First-principles data

amorphous InGaZnO4 of low density (4.75 g/cm³), O atom (neighbours Zn at 1.98 Å (which has 4 O), Zn at 1.99 Å (4 O), Zn at 2.02 Å (4 O), In at 2.07 Å (5 O)), defect-free, quenched sample 5, 1 eV broadening, energy scale calibrated to ZnO's measured peak | r²SCAN with half a core hole (remark: not checked against measurements; a learned potential made the glass) | O K-edge absorption cross section at the 1st of 2 peaks 1.38 Mb | oxygen K-edge photoabsorption cross section at peak 2 of 2 0.69 Mb